Q: What does r2SCAN give for RhIrB₂ [Pmma, no. 51]?
A: The adsorption energy of H₂O calculated with the r²SCAN functional is -0.58 eV.

Q: What does r2SCAN give for TaZnGa₂ [Cmmm, no. 65]?
A: The formation energy per atom is -0.1 eV per atom.

Task: estimate the r2SCAN result for BaZn₂AsN [Cmcm, no. 63].
Answer: net magnetic moment μ 0.0 μB/atom

Task: estimate the r2SCAN+rVV10 result for Zn₅In₄As₄Te₅ [Imm2, no. 44].
Answer: shear modulus G 27 GPa and Young's modulus 69 GPa

Q: What does r2SCAN give for the (213̄0) surface plane of ScRhTe [P6₃mc, no. 186]?
A: The E_surf is 0.8 J/m².

Task: estimate the r2SCAN+rVV10 result for the (100) surface plane of CdZn₃Ga₄Sb₄Te₄ [Cm, no. 8].
Answer: E_surf 0.4 J/m²

Task: estimate the r2SCAN result for YRh₂Si₂ [I4/mmm, no. 139].
Answer: compression modulus 165 GPa

Q: What does r2SCAN+rVV10 give for Cs2GeSb2 [C2/c]?
A: The formation energy per atom is -0.5 eV per atom.

Q: What does r2SCAN give for Y₃Al [Cmcm, no. 63]?
A: The shear modulus G is 33 GPa and the Young's modulus is 80 GPa.

Task: estimate the r2SCAN+rVV10 result for Hf₃TeSe [P4/mmm, no. 123].
Answer: compression modulus 63 GPa

Q: What does r2SCAN give for Sr₂PbO₄ [Pbam, no. 55]?
A: The density is 6.75 g/cm^3 and the E_coh is 4.81 eV per atom.

Q: What does r2SCAN give for the (0001) surface of Pd6Ge2Bi [P-62m] (remark: on the Pd3Bi side of (0001), next to Pd)?
A: The ΔE‡_diss from H₂(g) (r²SCAN) is 0.41 eV, the r2SCAN H₂* dissociation barrier is 0.53 eV, the E_TS(H₂ dissociation, r²SCAN) is 0.41 eV and the E_ads(dissociated H₂, adjacent fragments, r2SCAN) is 0.27 eV.